When orthorhombic Co₂LaAsN [No. 63] is calculated with r²SCAN, the rigidity modulus is 75 GPa and the Young modulus is 192 GPa.

We ran r²SCAN on hexagonal Ti₃Te₄ [No. 176] and found that its rigidity modulus is 29 GPa and its Young modulus is 66 GPa.

When monoclinic CuSi₂P₃ [No. 9] is calculated with r²SCAN, the rigidity modulus is 66 GPa and the Young modulus is 164 GPa.

When tetragonal Y₂SiS [No. 141] is calculated with r2SCAN+rVV10, the rigidity modulus is 56 GPa and the Young modulus is 136 GPa.

We ran r²SCAN on orthorhombic AlNaK₂O₃ [No. 67] and found that its rigidity modulus is 41 GPa and its Young modulus is 101 GPa.

When NaCl-type BiSc is calculated with r²SCAN, the rigidity modulus is 36 GPa and the Young modulus is 92 GPa.

When orthorhombic KSCN is calculated with r²SCAN, the rigidity modulus is 11 GPa and the Young modulus is 27 GPa.

We ran GGA-PBEsol on orthorhombic RhGe [No. 62] and found that its rigidity modulus is 63 GPa and its Young modulus is 170 GPa.

We ran r2SCAN+U on triclinic Fe₃₂O₃₅ [No. 1] and found that its rigidity modulus is 56 GPa and its Young modulus is 149 GPa.

We ran r²SCAN on monoclinic Co₂Fe₈Si [No. 12] and found that its rigidity modulus is 82 GPa and its Young modulus is 214 GPa.

We ran r2SCAN+rVV10 on rhombohedral SrRaNI [No. 166] and found that its rigidity modulus is 22 GPa and its Young modulus is 57 GPa.

When hexagonal Ga₄Pt₆Ca [No. 187] is calculated with r²SCAN, the rigidity modulus is 52 GPa and the Young modulus is 141 GPa.

We ran r²SCAN on orthorhombic V₄C₃ [No. 65] and found that its rigidity modulus is 168 GPa and its Young modulus is 414 GPa.

When orthorhombic CuY [No. 63] is calculated with r²SCAN, the rigidity modulus is 16.4 GPa and the Young modulus is 46 GPa.

We ran r2SCAN+rVV10 on rhombohedral AlSe [No. 160] and found that its rigidity modulus is 19 GPa and its Young modulus is 47 GPa.

When ilmenite-type MgGeO₃ is calculated with r²SCAN, the rigidity modulus is 108 GPa and the Young modulus is 271 GPa.

We ran r2SCAN+rVV10 on triclinic SbPO₂F₆ [No. 2] and found that its rigidity modulus is 8 GPa and its Young modulus is 20 GPa.

We ran r2SCAN+rVV10 on orthorhombic SbClOF₈ [No. 33] and found that its rigidity modulus is 7 GPa and its Young modulus is 19 GPa.

We ran r²SCAN on BaGaF5 [P212121] and found that its rigidity modulus is 26 GPa and its Young modulus is 66 GPa.

When monoclinic MoZr₅ [No. 12] is calculated with r²SCAN, the rigidity modulus is 41 GPa and the Young modulus is 108 GPa.

When tetragonal Mg₄SrGe₃ [No. 123] is calculated with r²SCAN, the rigidity modulus is 44 GPa and the Young modulus is 103 GPa.

We ran r2SCAN+rVV10 on orthorhombic BiLi₂Cs [No. 59] and found that its rigidity modulus is 10 GPa and its Young modulus is 24 GPa.

When zinc-blende Ge₀.₅Si₀.₅ is calculated with r2SCAN+rVV10, the rigidity modulus is 64 GPa and the Young modulus is 154 GPa.

We ran r²SCAN on orthorhombic PuCdO₄ [No. 65] and found that its rigidity modulus is 43 GPa and its Young modulus is 115 GPa.

We ran GGA-PBEsol on tetragonal NiCoCaSi₂ [No. 119] and found that its rigidity modulus is 64 GPa and its Young modulus is 162 GPa.

We ran r2SCAN+rVV10 on kröhnkite-type Na₂Cd(SO₄)₂·2H₂O and found that its rigidity modulus is 20 GPa and its Young modulus is 53 GPa.

When delta-SrSiO₃ is calculated with r²SCAN, the rigidity modulus is 36 GPa and the Young modulus is 93 GPa.

We ran r²SCAN on Li3Ca2Ni3N3 [P-62m] and found that its rigidity modulus is 25 GPa and its Young modulus is 68 GPa.

We ran r²SCAN on CaPtSi3 [I4mm] and found that its rigidity modulus is 48.8 GPa and its Young modulus is 128 GPa.

When tetragonal Mn₂Sr₃O₇ [No. 139] is calculated with r²SCAN, the rigidity modulus is 95 GPa and the Young modulus is 237 GPa.

When orthorhombic FeMnYO₅ [No. 55] is calculated with r2SCAN+U, the rigidity modulus is 87 GPa and the Young modulus is 226 GPa.

When rhombohedral In₂Cd₃Se₆ [No. 146] is calculated with r2SCAN+rVV10, the rigidity modulus is 14 GPa and the Young modulus is 37 GPa.